Simulation summary

A Zn atom (bonded to 4 O; 3.86 Å from the defect) at interstitial H (charge -1; as a hydroxyl; nearest metals Zn at 2.4 Å, Zn at 2.4 Å, Zn at 2.5 Å, Zn at 2.6 Å and Zn at 2.6 Å) in In-Zn-O in the amorphous phase (In:Zn at. ratio 1:5) was studied in r²SCAN (remark: not checked against measurements; a learned potential made the glass; it may ionize in a larger cell; metals trap two of the electrons, and in HSE06 such forms are almost never as stable as charge +1; includes a lasting rearrangement of the glass; without the cell's charged background, about 0.2 eV higher per unit of positive charge; with the core hole its sign may differ), where its initial-state Zn 1s binding-energy shift (relative to its element's mean in the defect-free film) equals -0.34 eV and its initial-state Zn 1s binding-energy shift (relative to the same atom without the defect) equals -0.11 eV. A Zn atom (bonded to 4 O; 3.51 Å from the defect) at an O vacancy holding two H (charge 0; as two H on metals; the missing O was bonded to 4 Zn; nearest metals Zn at 1.6 Å, Zn at 2.1 Å, Zn at 2.1 Å, Zn at 2.7 Å and Zn at 3.5 Å) in Ga-Zn-O in the amorphous phase (Ga:Zn at. ratio 1:5) was studied in r²SCAN (remark: not checked against measurements; a learned potential made the glass; includes a lasting rearrangement of the glass; with the core hole its sign may differ), where its initial-state Zn 1s binding-energy shift (relative to its element's mean in the defect-free film) equals 0.06 eV and its initial-state Zn 1s binding-energy shift (relative to the same atom without the defect) equals 0.08 eV. A Zn atom (bonded to 4 O; 3.24 Å from the defect) at interstitial H (charge -1; as a hydroxyl; nearest metals Ga at 2.5 Å, Zn at 2.6 Å, Zn at 2.7 Å, Zn at 2.8 Å and Ga at 2.8 Å) in Ga-Zn-O in the amorphous phase (Ga:Zn at. ratio 1:2) was studied in r²SCAN (remark: not checked against measurements; a learned potential made the glass; metals trap two of the electrons, and in HSE06 such forms are almost never as stable as charge +1; without the cell's charged background, about 0.2 eV higher per unit of positive charge; with the core hole its sign may differ), where its initial-state Zn 1s binding-energy shift (relative to its element's mean in the defect-free film) equals -0.14 eV and its initial-state Zn 1s binding-energy shift (relative to the same atom without the defect) equals -0.02 eV. Within r²SCAN, a Zn atom (with a share of the trapped electrons; neighbours O at 2.01, 2.04 and 2.14 Å; nearest metal In at 2.67 Å; 4.14 Å from the defect) at an O vacancy holding one H (charge -1; as H on metal; the missing O was bonded to 3 In; nearest metals In at 2.1 Å, In at 2.6 Å, In at 2.6 Å, Ga at 2.6 Å and Ga at 3.1 Å) in amorphous In-Ga-Zn-O (In:Ga:Zn = 2:1:3) (remark: not checked against measurements; a learned potential made the glass; the structure isn't a minimum in HSE06; it may ionize in a larger cell; metals trap two of the electrons, and in HSE06 such forms are almost never as stable as charge +1; without the cell's charged background, about 0.2 eV higher per unit of positive charge; with the core hole its sign may differ) is found to have an initial-state Zn 1s binding-energy shift (relative to its element's mean in the defect-free film) of 0.34 eV and an initial-state Zn 1s binding-energy shift (relative to the same atom without the defect) of 0.29 eV. A Zn atom (bonded to 4 O; 3.68 Å from the defect) at an O vacancy (charge +2; the missing O was bonded to 2 Ga and 1 Zn; nearest metals Ga at 1.8 Å, Zn at 2.5 Å, Ga at 2.6 Å, Ga at 2.7 Å and Ga at 3.4 Å) in amorphous Ga-Zn oxide (Ga:Zn = 1:1) was studied in r²SCAN (remark: not checked against measurements; a learned potential made the glass; includes a lasting rearrangement of the glass; without the cell's charged background, about 0.2 eV higher per unit of positive charge; with the core hole its sign may differ), where its initial-state Zn 1s binding-energy shift (relative to its element's mean in the defect-free film) equals -0.12 eV and its initial-state Zn 1s binding-energy shift (relative to the same atom without the defect) equals 0.16 eV. A Zn atom (bonded to 4 O; 3.87 Å from the defect) at interstitial H (charge -1; as a hydroxyl; nearest metals Ga at 2.4 Å, Zn at 2.7 Å, Ga at 2.8 Å, Ga at 3.0 Å and Ga at 3.0 Å) in Ga-Zn-O in the amorphous phase (Ga:Zn at. ratio 2:1) was studied in r²SCAN (remark: not checked against measurements; a learned potential made the glass; metals trap two of the electrons; without the cell's charged background, about 0.2 eV higher per unit of positive charge; with the core hole its sign may differ), where its initial-state Zn 1s binding-energy shift (relative to its element's mean in the defect-free film) equals 0.17 eV and its initial-state Zn 1s binding-energy shift (relative to the same atom without the defect) equals -0.06 eV. A Zn atom (bonded to 5 O; to 4 O without the defect; 3.89 Å from the defect) at an O vacancy holding two H (charge 0; as two H on metals; the missing O was bonded to 3 In and 1 Ga; nearest metals Ga at 1.8 Å, In at 2.3 Å, In at 2.4 Å, In at 2.5 Å and In at 3.6 Å) in amorphous In-Ga-Zn-O (In:Ga:Zn = 10:1:1) was studied in r²SCAN (remark: not checked against measurements; a learned potential made the glass; includes a lasting rearrangement of the glass; with the core hole its sign may differ), where its initial-state Zn 1s binding-energy shift (relative to its element's mean in the defect-free film) equals 0.03 eV and its initial-state Zn 1s binding-energy shift (relative to the same atom without the defect) equals -0.39 eV. Within r²SCAN, a Zn atom (neighbours O at 1.89, 1.90 and 1.91 Å; nearest metal Ga at 3.16 Å; 2.19 Å from the defect) at an O vacancy (charge +2; the missing O was bonded to 2 In and 2 Zn; nearest metals Zn at 2.2 Å, Zn at 2.2 Å, Ga at 2.7 Å, In at 2.8 Å and In at 2.9 Å) in amorphous In-Ga-Zn oxide (In:Ga:Zn = 1:1:4) (remark: not checked against measurements; a learned potential made the glass; without the cell's charged background, about 0.2 eV higher per unit of positive charge; with the core hole its sign may differ) is found to have an initial-state Zn 1s binding-energy shift (relative to its element's mean in the defect-free film) of 0.78 eV and an initial-state Zn 1s binding-energy shift (relative to the same atom without the defect) of 0.82 eV.